Computed values

| Compound | Space group | System | Method | Remark | Lowest value of q among the stable charge states [e] |
|---|---|---|---|---|---|
| ordered Ga0.125Al0.875N | Cm, #8 | substitutional Ni on the Al site (Ni_{Al}), ordered alloy, Wyckoff position 2a, coordinated by 4 N at an average distance of 1.90 Å | r2SCAN with HSE06 band edges | this method missed its lab check | -2 |
| rutile MgF2 | - | substitutional Cl on the F site (Cl_{F}) | r2SCAN with HSE06 band edges | a further charge may be stable | 0.00 |
| ZnTe | - | C interstitial (C_{i}) | HSE06 | a lower state may be missing; a charge may not be stable; this method missed its lab check | -2 |
| zincblende Ge0.5Si0.5 | F-43m, #216 | substitutional Pd on the Ge site (Pd_{Ge}) | DD-RSH-CAM | a further charge may be stable; a charge may not be stable | -2 |
| diamond-cubic Ge | Fd-3m | interstitial Ti | r2SCAN with HSE06 band edges | a lower state may be missing; a further charge may be stable; this method missed its lab check | 0.00 |
| ordered PbZr0.5Ti0.5O3 | R3m, #160 | substitutional Mo on the Zr site (Mo_{Zr}) | DD-RSH-CAM | the carriers may be the host's own; a charge may not be stable | -3 |
| α-Al2O3 | R-3c | interstitial Ni | DD-RSH-CAM | a lower state may be missing; this method missed its lab check | -2 |
| 2H-WS2 | P63/mmc | Cu on W's site | r2SCAN+rVV10 with HSE06 band edges | a lower state may be missing; this method missed its lab check | -2 |
| ordered Hf0.5Zr0.5O2 | Cmmm, #65 | substitutional Er on the Zr site (Er_{Zr}) | DD-RSH-CAM | a lower state may be missing; a further charge may be stable; this method missed its lab check | -1 |
| 2H-MoSe2 | - | Ta interstitial (Ta_{i}) | r2SCAN+rVV10 with HSE06 band edges | a lower state may be missing | -1 |
| MgO | - | substitutional N on the O site (N_{O}) | r2SCAN with HSE06 band edges | this method missed its lab check | -1 |
| fluorite CeO2 | - | Cr interstitial (Cr_{i}) | r2SCAN with HSE06 band edges | a lower state may be missing; a further charge may be stable | 1 |